First-principles data

- lanthanum lutetium oxide (LaLuO3) (P21/m), (001) facet, 13.3 Å thick: GGA-PBE electron affinity 1.34 eV